DFT (LDA) predicts that CuPt-ordered GaAlAs2 (space group R3m) has a volume of 22 Å³ per atom. rVV10 predicts that tetragonal Co1 Fe1 S2 (space group P-4m2) (remark: without LO-TO splitting) has a top optical phonon of 384 cm⁻¹. HISS predicts that GaAlS2Se (space group Cm) has a volume of 23 Å³ per atom. r²SCAN+D3(BJ) gives tetragonal Cs2 I2 Na2 O1 (space group I4/mmm) a static permittivity of 11.